Calculated properties

H2 O2 Zn1 in P2₁2₁2₁ by DFT (r2SCAN) => effective mass of holes in the c direction 3.9 m₀, hole effective mass along b 6.7 m₀, effective mass of holes in the a direction 6.8 m₀
H12 N6 Ni1 O4 in C2/m by r2SCAN+U+rVV10 => effective mass of holes in the a direction 2.7 m₀, hole effective mass along b 7.6 m₀
Ba1 Cu1 O7 Te2 in Ama2 by DFT (r2SCAN) => effective mass of holes in the c direction 2.3 m₀, effective mass of holes in the a direction 23 m₀
BiCO3 in R-3m by r2SCAN+rVV10 => hole effective mass mh* in the (001) plane 1.4 m₀, effective mass of holes in the c direction 0.31 m₀
Bi3SbS6 in Cmc21 by r2SCAN+rVV10 => hole effective mass along b 0.70 m₀, effective mass of holes in the c direction 1.9 m₀, effective mass of holes in the a direction 3.0 m₀
C28H32CdO9 in C2 by r2SCAN+rVV10 => hole effective mass along b 32 m₀
Cs2 O12 Te1 W3 in P6₃ by DFT (r2SCAN) => hole effective mass mh* in the (001) plane 16 m₀, effective mass of holes in the c direction 4.3 m₀
C₁₇H₁₄O₇ in P1̄ by r2SCAN+rVV10 => mh at 14° to [100] 1.6 m₀, effective mass of holes at 18° to the ab-plane normal 5.1 m₀, hole effective mass at 4° from the normal to the ac plane 6.6 m₀
P2S3 in P21/c by r2SCAN+rVV10 => hole effective mass at 11° from the c axis 1.0 m₀, hole effective mass along b 2.4 m₀, hole effective mass at 11° from the a* axis 3.9 m₀
Ca2 Cu1 O8 P2 in P1̄ by DFT (r2SCAN) => mh at 19° to [100] 4.9 m₀, hole effective mass at 20° from the normal to the ac plane 20 m₀, hole effective mass at 8° from the c axis 46 m₀
Ir1 O5 Sr1 Zn1 in C2/c by DFT (r2SCAN) => effective mass of holes at an angle of 2° to [101̄] 3.0 m₀, effective mass of holes at an angle of 4° to [101] 3.3 m₀, hole effective mass along b 5.8 m₀
C1 F3 Na2 O3 Y1 in Pbca by DFT (r2SCAN) => effective mass of holes in the c direction 24 m₀, hole effective mass along b 33 m₀
Au1 Cl6 Cs2 Cu1 in I4/mmm by r2SCAN+rVV10 => hole effective mass mh* in the (001) plane 0.28 m₀, effective mass of holes in the c direction 1.0 m₀
Y3Si2O6Cl5 in C2/m by DFT (r2SCAN) => hole effective mass along b 3.0 m₀, hole effective mass at 9° from the c axis 5.3 m₀, hole effective mass at 9° from the a* axis 15 m₀
Co1 F2 in Pnma by r2SCAN+U => hole effective mass along b 12 m₀
La2 N1 Te1 in Cccm by r2SCAN+rVV10 => effective mass of holes in the c direction 0.55 m₀, effective mass of holes in the a direction 0.73 m₀
Ge3 Li2 Mn1 O8 in R3̄m by r2SCAN+U => hole effective mass mh* in the (001) plane 17 m₀
C₈H₉N₃O₂S₂ in P1̄ by r2SCAN+rVV10 => effective mass of holes in the a direction 5.5 m₀, effective mass of holes at 8° to the ab-plane normal 27 m₀
AgBS2 in C2/c by r2SCAN+rVV10 => mh at 12° to [100] 0.50 m₀, effective mass of holes at 12° to the ab-plane normal 0.60 m₀, hole effective mass along b 1.6 m₀
Br2 Cs1 I1 Pb1 in P4/mbm by r2SCAN+rVV10 => hole effective mass mh* in the (001) plane 0.34 m₀, effective mass of holes in the c direction 0.16 m₀
BaSr2IrO5 in Immm by DFT (r2SCAN) => effective mass of holes in the a direction 0.24 m₀, hole effective mass along b 15 m₀, effective mass of holes in the c direction 26 m₀
LiPrHf2N4 in Cmcm by DFT (r2SCAN) => effective mass of holes in the c direction 0.49 m₀, effective mass of holes in the a direction 2.2 m₀, hole effective mass along b 4.8 m₀
Sr2RuSbO6 in P21/c by DFT (r2SCAN) => hole effective mass along b 5.5 m₀, hole effective mass at 6° from the c axis 26 m₀, hole effective mass at 6° from the a* axis 42 m₀
Cl4 F2 In2 U1 in C2/m by r2SCAN+rVV10 => hole effective mass at 28° from the c axis 23 m₀, hole effective mass along b 25 m₀